Computed values

- hexagonal WC (P-6m2): GGA-PBEsol optical reflectivity at a wavelength of 589 nm 45.40 %, 589 nm refractive index 4.763, absorption index k at 589 nm 1.297, 193 nm refractive index 2.724, absorption index k at 193 nm 2.031
- In5GaAs3Sb3 (Pmm2): r²SCAN optical reflectivity at a wavelength of 589 nm 39.04 %, 589 nm refractive index 3.943, 193 nm refractive index 0.956, absorption index k at 193 nm 2.238
- B19 TiPt (Pmma), +4.5% uniaxial strain along [010], other dimensions held: WC optical reflectivity at a wavelength of 589 nm 50.36 %, 589 nm refractive index 3.514, absorption index k at 589 nm 2.818, 193 nm refractive index 1.340, absorption index k at 193 nm 2.461
- Ni$_2$Mn$_3$Cr (Amm2, no. 38), (001)-plane biaxial strain: +2.4%: r²SCAN optical reflectivity at a wavelength of 589 nm 71.60 %, 589 nm refractive index 3.816, 193 nm refractive index 0.873
- ZnSr$_2$AsPO$_8$ (R3m, no. 160): HSE06+BSE optical reflectivity at a wavelength of 589 nm 9.461 %, 589 nm refractive index 1.888
- TcBa$_2$O$_4$ (I4/mmm, no. 139): r²SCAN optical reflectivity at a wavelength of 589 nm 5.656 %, 589 nm refractive index 1.620, absorption index k at 589 nm 0.061, 193 nm refractive index 2.501, absorption index k at 193 nm 0.692
- MnIn$_3$Zn$_2$S$_8$ (R$\bar{3}$m, no. 166): GGA-PBEsol optical reflectivity at a wavelength of 589 nm 27.86 %, 589 nm refractive index 3.065, absorption index k at 589 nm 0.686, 193 nm refractive index 2.074, absorption index k at 193 nm 2.034
- In$_5$AlN$_5$As (P$\bar{6}$m2, no. 187): HLE17 optical reflectivity at a wavelength of 589 nm 31.07 %, 589 nm refractive index 3.260, absorption index k at 589 nm 0.876, 193 nm refractive index 1.866, absorption index k at 193 nm 1.864
- FeSr$_2$AsO$_6$ (I4/m, no. 87), NM calculation: DFT-LDA optical reflectivity at a wavelength of 589 nm 11.07 %, 589 nm refractive index 1.683, absorption index k at 589 nm 0.609, 193 nm refractive index 2.318, absorption index k at 193 nm 0.270
- ZrTa2Al4 (I4/mmm): GGA-PBEsol optical reflectivity at a wavelength of 589 nm 50.54 %, 589 nm refractive index 3.387, 193 nm refractive index 1.659, absorption index k at 193 nm 2.742
- La2CoNiCu2Si4 (P4mm): r²SCAN optical reflectivity at a wavelength of 589 nm 47.34 %, 589 nm refractive index 2.452, absorption index k at 589 nm 2.590, 193 nm refractive index 1.797, absorption index k at 193 nm 2.102
- ordered In$_{0.5}$Ga$_{0.5}$Al$_2$Bi$_2$P (Cm, no. 8): r²SCAN optical reflectivity at a wavelength of 589 nm 40.35 %, 589 nm refractive index 4.105, absorption index k at 589 nm 1.211, 193 nm refractive index 0.939, absorption index k at 193 nm 2.233
- GaCdTiMg (Pmmm, no. 47), (010)-plane biaxial strain: -0.5%: GGA-PBEsol optical reflectivity at a wavelength of 589 nm 48.15 %, 589 nm refractive index 3.191, absorption index k at 589 nm 2.655, 193 nm refractive index 0.600, absorption index k at 193 nm 2.445
- Ga$_2$Co$_4$NbMg (P4/mmm, no. 123): GGA-PBEsol optical reflectivity at a wavelength of 589 nm 51.63 %, 589 nm refractive index 3.369, 193 nm refractive index 1.897, absorption index k at 193 nm 2.011
- V4NiGaC2 (P-6m2): mBEEF optical reflectivity at a wavelength of 589 nm 55.48 %, 589 nm refractive index 3.903, absorption index k at 589 nm 3.321, 193 nm refractive index 1.837, absorption index k at 193 nm 2.531
- InCu$_2$AgNi$_2$ (P$\bar{6}$m2, no. 187): DFT-LDA optical reflectivity at a wavelength of 589 nm 57.01 %, 589 nm refractive index 2.311, absorption index k at 589 nm 3.246, 193 nm refractive index 1.210, absorption index k at 193 nm 1.886
- AlHg$_2$CuTe$_4$ (Pmn2$_1$, no. 31), uniaxial [100] strain of -3%: PBEsol0 optical reflectivity at a wavelength of 589 nm 30.39 %, 589 nm refractive index 3.444, absorption index k at 589 nm 0.204, 193 nm refractive index 2.234, absorption index k at 193 nm 2.021
- A15 Mo3Si (Pm-3n), +3% biaxial strain in the (001) plane: rMS-RPBEl optical reflectivity at a wavelength of 589 nm 59.91 %, 589 nm refractive index 4.450, absorption index k at 589 nm 3.834, 193 nm refractive index 1.657, absorption index k at 193 nm 2.817
- LaIr3B (Pm-3m): r²SCAN optical reflectivity at a wavelength of 589 nm 47.01 %, 589 nm refractive index 4.041, absorption index k at 589 nm 2.257, 193 nm refractive index 1.704, absorption index k at 193 nm 2.729
- anatase titanium dioxide, uniaxial [100] strain of -1.5%: HSE (remark: doubtful: two programs disagree under PBEsol) optical reflectivity at a wavelength of 589 nm 14.94 %, absorption index k at 193 nm 1.145
- Mo$_4$GeC$_2$P (P$\bar{6}$m2, no. 187): GGA-PBEsol optical reflectivity at a wavelength of 589 nm 61.92 %, 589 nm refractive index 2.597, 193 nm refractive index 2.075, absorption index k at 193 nm 2.707
- Fe3Ge (Pm-3n): GGA-PBEsol optical reflectivity at a wavelength of 589 nm 53.98 %, 589 nm refractive index 2.873, absorption index k at 589 nm 3.158, 193 nm refractive index 1.654, absorption index k at 193 nm 2.051
- ordered TiP$_{0.5}$Sb$_{0.5}$ (P6$_3$/mmc, no. 194), uniaxial [11$\bar{2}$0] strain of -1%: GGA-PBEsol optical reflectivity at a wavelength of 589 nm 42.12 %, 589 nm refractive index 3.072, absorption index k at 589 nm 2.156, 193 nm refractive index 1.675, absorption index k at 193 nm 2.418
- Ti3Nb3Au2 (R32): GGA-PBEsol optical reflectivity at a wavelength of 589 nm 67.76 %, 589 nm refractive index 2.914, absorption index k at 589 nm 4.565, 193 nm refractive index 1.287, absorption index k at 193 nm 2.521
- BiSn$_2$AsSe$_2$S$_3$ (Cm, no. 8): GGA-PBEsol optical reflectivity at a wavelength of 589 nm 55.79 %, 589 nm refractive index 3.697, 193 nm refractive index 1.160, absorption index k at 193 nm 1.702
- YAgO3 (R-3c), on the lattice of YCuO3: r²SCAN optical reflectivity at a wavelength of 589 nm 59.17 %, 589 nm refractive index 0.884, absorption index k at 589 nm 2.261, 193 nm refractive index 2.011, absorption index k at 193 nm 0.359
- Zr8SiC3 (R-3m): GGA-PBEsol optical reflectivity at a wavelength of 589 nm 42.98 %, 589 nm refractive index 2.547, absorption index k at 589 nm 2.299, 193 nm refractive index 1.747, absorption index k at 193 nm 1.999
- NiAgS$_2$ (P6$_3$/mmc, no. 194), under biaxial strain of +2.25% in the (0001) plane, other dimensions fixed: r²SCAN optical reflectivity at a wavelength of 589 nm 49.30 %, 589 nm refractive index 3.077, absorption index k at 589 nm 2.767, 193 nm refractive index 1.281, absorption index k at 193 nm 1.083
- Cu$_2$ZnSnS$_4$ (CZTS) (Ama2, no. 40), +2.4% [100] uniaxial strain, lateral dimensions fixed: r²SCAN optical reflectivity at a wavelength of 589 nm 22.23 %, 589 nm refractive index 2.619, absorption index k at 589 nm 0.611, 193 nm refractive index 2.475, absorption index k at 193 nm 1.798; vs experiment: unstrained Cu2ZnSnS4 (I-4): refractive index = 2.694 (at 1549.8 nm, 300 K, spectroscopic ellipsometry)
- Ag$_2$O (silver oxide) (Imma, no. 74): GGA-PBEsol optical reflectivity at a wavelength of 589 nm 31.52 %, 589 nm refractive index 3.202, absorption index k at 589 nm 1.023, 193 nm refractive index 1.476, absorption index k at 193 nm 1.283; vs experiment: Ag2O (Pn-3m): refractive index = 2.7
- Ag2YAsO4 (P2/m), on the lattice of Na2YAsO4: r²SCAN optical reflectivity at a wavelength of 589 nm 32.76 %, 589 nm refractive index 3.515, absorption index k at 589 nm 0.725, 193 nm refractive index 1.894, absorption index k at 193 nm 1.254
- Ti6Al2O (P-3m1), at 6 GPa: GGA-PBEsol optical reflectivity at a wavelength of 589 nm 55.64 %, 589 nm refractive index 3.246, absorption index k at 589 nm 3.352, 193 nm refractive index 1.453, absorption index k at 193 nm 1.938